PBEsol at r2SCAN's lattice run on zinc-blende ZnSe, Li dopant on a Zn site next to an interstitial H atom, charge 0, C3v symmetry, local vibrational mode: the 2nd highest of 3, 2-fold degenerate (remark: the cell may be too small) finished: ω_harm (64-site cell, 1 k-point) = 444 cm⁻¹
PBE0-D3(BJ)//ωB97X-D3(BJ) run on homogeneous gas-phase protolytic reaction between Ni(NH₂)Cl and NH₃ producing Ni(NH₂)₂ and HCl (remark: the same calculation in ωB97M-V missed its lab check on transition metals' reaction enthalpies) finished: enthalpy of reaction at 298 K = 103.8 kJ/mol
harmonic transition-state theory on RPBE//rev-vdW-DF2 run on decomposition of adsorbed SiH₃Cl to adsorbed SiH₂Cl and adsorbed H on silicon-terminated C54 TiSi₂(111) with 5.9 preadsorbed iodine atoms per square nanometer, simulation cell of 1.36 nm² in the surface plane (remark: the layer has a lower arrangement that the search missed; the saddle has no imaginary mode on a rigid slab; the surface itself rearranges; the layer rearranges into a higher form than its reference, and a lower one may exist; any barrier to entering the layer is left out) finished: log10 of the reactive uptake coefficient at 300 °C, excluding site blocking by the layer = -15.7
RPBE-D3//r2SCAN+rVV10 run on F₂ on rutile TiO₂(110) with a chlorinated surface of 2.6 terminal and 2.6 bridging Cl per nm², coverage 0.87 per nm², reacted: split into 2 × F (on Ti), 1 F-F bond opened (remark: not checked against measurements; depends on the slab's thickness; other products may be lower) finished: reactive adsorption energy from the gas (negative if exothermic) = -4.64 eV
r2SCAN+rVV10 run on a free-standing (110) film of 10 cation layers cut from rock salt (Fm-3m) ZnO, 2×2 cell, with 3 HF taken up on each face per 51 Å² cell (remark: not checked against measurements) finished: average metal–fluorine bond distance for surface F bonded to 2 cations = 1.97 Å, average Bader charge on surface F atoms bonded to 2 cations = -0.77 e, average metal–fluorine bond distance for surface F bonded to 4 cations = 2.15 Å, average Bader charge on surface F atoms bonded to 4 cations = -0.79 e, average metal–oxygen bond distance for surface O bonded to 4 cations = 1.97 Å, average Bader charge on surface O atoms bonded to 4 cations = -1.26 e
HSE06 ΔSCF on r2SCAN geometries run on a-InGaZnO (In:Ga:Zn = 2:1:2), In atom (with a share of the trapped electrons; neighbours O at 2.05, 2.21 and 2.22 Å; nearest metal Zn at 2.71 Å; 3.73 Å from the defect) at interstitial H (charge -1; as a hydroxyl; nearest metals In at 2.7 Å, Zn at 2.7 Å, Zn at 2.7 Å, Ga at 2.9 Å and Zn at 3.0 Å) (remark: not checked against measurements; a learned potential made the glass; metals trap two of the electrons, and in HSE06 such forms are almost never as stable as charge +1; includes a lasting rearrangement of the glass; without the cell's charged background, about 0.2 eV higher per unit of positive charge) finished: In 3d core-level binding energy shift relative to the In average in the defect-free film = -0.39 eV
r²SCAN run on amorphous ternary oxide containing indium and zinc in a mole ratio of 1 to 1, O atom (bonded to 4 In; 3.15 Å from the defect) at interstitial H (charge -1; as H on metal; nearest metals In at 1.9 Å, In at 2.0 Å, In at 2.6 Å, In at 3.2 Å and In at 3.5 Å) (remark: such values missed their lab check; a learned potential made the glass; usually not the lowest form at this charge) finished: electric quadrupole coupling constant C_Q of the O-17 nucleus = -1.97 MHz, EFG asymmetry parameter η = 0.50
r²SCAN run on Zr substituting for Ir at the Σ5 (310)[001] symmetric tilt grain boundary in IrAl with the CsCl structure, one segregated atom for every 0.85 nm² of boundary (remark: not checked against measurements) finished: solute binding energy at the most stable site relative to a substitutional site in bulk IrAl, negative if bound = -2.83 eV
ωB97M-V with measured sublimation enthalpies and rev-vdW-DF2's formation energy of the solid run on reaction 1/2 [NiCl2]2(g) + 5 SiH2Cl2(g) → NiSi(s) + 4 SiHCl3(g) + 3 H2(g) (remark: this method missed its lab check) finished: reaction enthalpy at 298 K = -3.51 eV
PBEsol on r2SCAN geometries run on RhAl (Pm-3m), Na on Rh's site, rich limits set by the pure elements or spontaneous vacancies, ignoring other compounds (remark: not checked against measurements) finished: dissolution energy of Na from bulk Na (Rh-rich) = 3.77 eV, dissolution energy of Na from bulk Na (Al-rich) = 1.84 eV
RPBE//rev-vdW-DF2 run on the reaction Ir(EtCp)(cod)* → Ir(cyclo[C(CHCH3)CHCHCHCH])(cod)* + H* on Ir(211) precovered with 7.7 CO per nm², 1.82 nm² cell, cod: 1,5-cyclooctadiene (remark: the clean surface was searched harder than the layer; it binds differently on the clean surface) finished: transition-state energy relative to that on the clean surface, both referenced to the gas phase = 1.74 eV
r²SCAN run on a-InGaZnO (In:Ga:Zn = 4:2:3), O atom (bonded to 2 In and 1 Zn; 3.70 Å from the defect) at an O vacancy (charge +2; the missing O was bonded to 4 In; nearest metals In at 2.3 Å, In at 2.5 Å, In at 2.6 Å, Zn at 3.2 Å and In at 3.4 Å) (remark: such values missed their lab check; a learned potential made the glass) finished: electric quadrupole coupling constant C_Q of the O-17 nucleus = 4.99 MHz, EFG asymmetry parameter η = 0.33
HISS run on hexagonal lanthanum(III) oxide (No. 164), Bi dopant on a La site, spin state with total moment 1 μB for defect charge +1 and 0 μB for defect charge 0 (remark: one charge is never the lowest (negative U); the host also self-traps holes; such barriers missed their lab check, and real ones can be far lower) finished: Marcus barrier height for hole trapping at the defect with charge 0 = 0.02 eV
LAK on r2SCAN geometries run on Te-site-doped CdTe (F-43m) with 9.0×10²⁰ N atoms per cm³ (6.25% of that sublattice), neutral dopants in a periodic supercell, lattice constants fixed at the undoped r2SCAN+rVV10 values, without SOC (remark: not checked against measurements) finished: EV − EF (undoped host with the same number of holes in jellium) = 0.195 eV
LAK on r2SCAN geometries run on a-InGaZnO (In:Ga:Zn = 1:1:2), O atom (bonded to 1 Ga and 2 Zn; 3.89 Å from the defect) at interstitial H (charge -1; as a hydroxyl; nearest metals Zn at 2.5 Å, Ga at 2.5 Å, Zn at 2.6 Å, Ga at 2.7 Å and Zn at 2.8 Å) (remark: such values missed their lab check; a learned potential made the glass; metals trap two of the electrons, and in HSE06 such forms are almost never as stable as charge +1; includes a lasting rearrangement of the glass) finished: electric quadrupole coupling constant C_Q of the O-17 nucleus = 3.93 MHz
r²SCAN run on amorphous ternary oxide containing indium and gallium in a mole ratio of 1 to 1, In atom (bonded to 6 O; 3.51 Å from the defect) at an O vacancy (charge +2; the missing O was bonded to 3 In; nearest metals In at 2.7 Å, In at 2.7 Å, Ga at 2.8 Å, In at 2.9 Å and In at 3.2 Å) (remark: not checked against measurements; a learned potential made the glass; without the cell's charged background, about 0.2 eV higher per unit of positive charge; with the core hole its sign may differ) finished: initial-state In 1s core-level shift (CLS) from the mean In binding energy in the defect-free film = 0.47 eV, initial-state contribution to the In 1s binding energy shift, referenced to the same atom with no defect present = 0.20 eV
PBEsol on HSE06 geometries run on ZB gallium monoarsenide, Sn dopant on a Ga site next to an As vacancy, charge +1, spin 1/2, about Cs symmetry, nucleus: Sn with 3 As at 2.71 to 2.73 Å, part of the defect, 3.32 Å from the atom with the most spin (remark: this charge is never the stable one) finished: integrated spin magnetization in the atom's Voronoi volume = 0.085 electrons
HSE06 at r2SCAN's lattice run on hexagonal gallium mononitride, Fe dopant on a Ga site next to an interstitial Be atom, charge 0, Cs symmetry, local vibrational mode: the highest of 4 found about its light atoms finished: harmonic frequency ω = 1004 cm⁻¹
r2SCAN molecular dynamics run on aluminium antimonide (No. 216), Sb recoil, 144-atom simulation box at 0 K, 4 bonded Al neighbours, knock-on along [1 0.08 0.09] at 55° to the direction towards one of them, Al atom 4.9 Å forward along the recoil axis and 1.6 Å off it finished: peak displacement of the struck atom (6.91 eV recoil) = 1.97 Å, peak displacement of the struck atom (8.29 eV recoil) = 2.36 Å, peak displacement of the struck atom (9.95 eV recoil) = 2.95 Å, peak displacement of the struck atom (11.9 eV recoil) = 3.49 Å, peak displacement of the struck atom (13.1 eV recoil) = 3.76 Å, peak displacement of the struck atom (14.3 eV recoil) = 5.81 Å
TASK on r2SCAN geometries run on Se-site-doped ZnSe (F-43m) with 6.9×10²⁰ N atoms per cm³ (3.12% of that sublattice), periodic dopants in charge state q = 0, undoped lattice parameters from r2SCAN, w/o SOC (remark: the same calculation in HSE06 missed its lab check) finished: computed doping-induced band gap change between the host-like band edges = -0.188 eV
HISS run on rutile germanium oxide (No. 136), W dopant on a Ge site, spin state with total moment 1 μB for defect charge +1 and 2 μB for defect charge 0 finished: mass-weighted structural difference ΔQ = (Σ mi ΔR_i²)^½ between charge states +1 and 0 = 0.88 amu^½ Å, largest single-atom relaxation between charge states +1 and 0 = 0.05 Å
RPBE//r2SCAN+rVV10 run on hydroxylated monoclinic ZrO2(-111), with 4.5 bridging OH per nm², reaction O-AlEt2* + H2O → O-AlEt(OH)* + C2H6 (co-reactant's ligand exchange; following O-H* + AlEt3 → O-AlEt2* + C2H6; the grafted Al is bonded to two O of the surface), 1.33 nm² cell (remark: r2SCAN+rVV10 missed its lab check on barriers; a higher saddle may lie on the way; a lower path may exist; the barrier may be largely the molecule's release from another site) finished: reaction barrier with respect to the adsorbed initial state = 1.43 eV, ΔETS (vs. separated reactants) = 0.80 eV
PBEsol ΔSCF on r2SCAN+rVV10 geometries run on α-cristobalite SiO2(101) with 4.9 single silanols per nm², F atom (in a molecule with no bond to the surface; bonded to I; F-I 1.89 Å; one of 4 alike) of intact adsorbed IF5, coverage 0.61 per nm² (remark: its lab check passed, but had no case like this) finished: F 1s BE (vs. E_vac of the adsorbate-free surface, one-point calibration to experiment) = 691.55 eV
DD-RSH-CAM run on rhombohedral yttrium oxide fluoride (No. 166), N dopant on an O site (remark: the host's gap may be too wide; this method missed its lab check) finished: (2+/4+) level relative to the valence band maximum = 3.09 eV, (2+/4+) level's depth below the conduction band minimum = 5.44 eV, acceptor ionization energy (−/0) = 3.90 eV, (−/0) level's depth below the conduction band minimum = 4.63 eV
DD-PBE0 on HSE06 geometries run on alpha-Al2O3 (R-3c), Mo on Al's site, charge 0, spin 3/2, about C3 symmetry, nucleus: Al with 6 O at 1.84 to 2.02 Å, 2.7 Å from the atom with the most spin finished: ²⁷Al CQ = 3.79 MHz, integrated spin magnetization in the atom's Voronoi volume = 0.004 electrons
r²SCAN run on amorphous ternary oxide containing indium and zinc in a mole ratio of 1 to 2, In atom (bonded to 6 O; 3.38 Å from the defect) at interstitial H (charge -1; as H on metal; nearest metals Zn at 1.6 Å, Zn at 1.9 Å, In at 2.2 Å, Zn at 3.0 Å and In at 3.4 Å) (remark: not checked against measurements; a learned potential made the glass; usually not the lowest form at this charge; without the cell's charged background, about 0.2 eV higher per unit of positive charge; with the core hole its sign may differ) finished: initial-state In 1s core-level shift (CLS) from the mean In binding energy in the defect-free film = -0.27 eV, initial-state contribution to the In 1s binding energy shift, referenced to the same atom with no defect present = -0.24 eV
harmonic transition-state theory on r2SCAN+rVV10//rev-vdW-DF2 run on reaction Hf(NH2)Cp2Cl2* → HfCp2(NH)Cl2* + H* on Hf/N-terminated HfN(100) (remark: the same calculation in rev-vdW-DF2 missed its lab check on barriers) finished: log10 of the reverse rate coefficient in s⁻¹ per surface site at 300 °C, for unit coverages of the reacting species = 4.9
r2SCAN on HSE06 geometries run on HfO2 (Pca21), C on O's site next to F on O's site, charge +2, spin 1/2, on the O site with 3 Hf at a mean 2.10 Å and the O site with 3 Hf at a mean 2.10 Å, about C1 symmetry, nucleus: O with 3 Hf at 2.04 to 2.12 Å, 2.71 Å from the atom with the most spin (remark: the electron may be partly the host's own) finished: eQV_zz/h at the ¹⁷O nucleus = 1.74 MHz, integrated spin magnetization in the atom's Voronoi volume = 0.023 electrons
r2SCAN+rVV10 run on non-polar orthorhombic (Pbcn) HfO2 with Ti on 6.25% of the cation sites, clamped to the polar phase's (001) plane at 0% biaxial strain, in its own lowest orientation, one quasi-random Hf30Ti2O64 cell finished: CN_eff(Ti) = 5.7, average length of bonds to Ti = 1.982 Å, CN_eff(Hf) = 5.9, average length of bonds to Hf = 2.091 Å, CN_eff(O) = 2.9, average length of bonds to O = 2.082 Å
r²SCAN run on B-tantalum(V) oxide (No. 15), Sn dopant on a Ta site finished: number of unpaired electrons per defect of charge +1 = 0.0
r2SCAN+rVV10 run on clean Ge(001)-2×1, strained by −1.5% in its plane, reaction SiH3CH3(g) → SiH2CH3* + H* (dissociative adsorption) at the two atoms of one dimer (bare Ge and bare Ge), 2.48 nm² cell (remark: not checked against measurements) finished: ΔE_ads before reaction (negative if bound) = -0.52 eV, reaction energy ΔE, separated reactants → product = -1.59 eV
HSE06-D3(BJ) on r2SCAN+rVV10 geometries run on a bilayer of SnSSe (Se-Sn-S from the bottom) on PtSe2 in AbC BcA stacking, sites lettered from the bottom, anions in capitals, strained to a common lattice (remark: not checked against measurements) finished: electrostatic potential of the top vacuum region relative to the bottom one = -274.3 mV